Simulation summary

Compound  Space group  Case  Functional  Result
AcRhSi3  C2/m  (112) surface  DFT (r2SCAN)  surface energy 1.08 J/m2
Fe₃Pd  P4/nmm, tetragonal  -  DFT (r2SCAN)  formation energy -0.07 eV/atom
Li₃Ca₂PN₄  P3̄m1, trigonal  -  DFT (r2SCAN)  bulk modulus 90 GPa
Ba₂Ge₅Si₃O₁₈  P6̄, hexagonal  -  DFT (r2SCAN)  density 4.41 g/cm³; energy above competing phases 13 meV/atom; cohesive energy 5.60 eV/atom
La₂Bi₄O₉  P1̄, triclinic  -  DFT (r2SCAN)  net magnetic moment 0.00 μB/atom
In₄SbAs₃  Cmcm, orthorhombic  -  r2SCAN+rVV10  calculated band gap 0.16 eV
Mg3In2Cl8  P63mc  -  hybrid DFT (HSE06)  calculated least direct gap 4.07 eV
Sc2SbSe  Pbam  -  DFT (r2SCAN)  bulk modulus 78 GPa
AuCd-type NbPt  -  -  DFT (r2SCAN)  shear modulus 106 GPa; Young's modulus 277 GPa
Ca₉Zn(AsO₄)₆(O₂)  P1, triclinic  -  r2SCAN+rVV10  shear modulus 36 GPa; Young's modulus 92 GPa
Nb₂S₃  P6₃/mmc, hexagonal  (0001) slab  DFT (r2SCAN)  surface energy 0.04 J/m2
MgSi₂O₅  Pbcn, orthorhombic  -  DFT (r2SCAN)  shear modulus 58 GPa; Young's modulus 145 GPa